Simulation summary

TiHf2O6 (P-31m)
functional: DFT (PBEsol)
c13: 145.0 GPa
c33: 269.5 GPa
c44: 138.7 GPa
Hill-averaged Poisson ratio: 0.277
polycrystalline longitudinal sound velocity: 6.746 km s⁻¹
vt (polycrystal): 3.746 km s⁻¹

ScGaCO (P63mc)
functional: DFT (PBEsol)
c13: 97.86 GPa
c33: 328.4 GPa
c44: 87.93 GPa
Hill-averaged Poisson ratio: 0.245
polycrystalline longitudinal sound velocity: 8.005 km s⁻¹
vt (polycrystal): 4.654 km s⁻¹

CaPbS₂ (R3̄m)
functional: DFT (PBEsol)
c13: 45.29 GPa
c33: 98.69 GPa
c44: 48.96 GPa
Hill-averaged Poisson ratio: 0.258
polycrystalline longitudinal sound velocity: 4.482 km s⁻¹
vt (polycrystal): 2.560 km s⁻¹

TaMoGa (I4mm)
functional: HSE06 hybrid DFT
c13: 134.4 GPa
c33: 377.5 GPa
c44: 106.8 GPa
Hill-averaged Poisson ratio: 0.274
polycrystalline longitudinal sound velocity: 5.463 km s⁻¹
vt (polycrystal): 3.048 km s⁻¹